Calculated properties

When copper chromium hafnium sulfide (CuCrHfS₄) (space group Imma, No. 74) is calculated with DFT-r2SCAN, the energy above hull is 0.0 meV/atom, the cohesive energy is 4.91 eV/atom, the density is 5.38 g/cm³ and the formation energy with spin-orbit coupling is -1.252 eV/atom.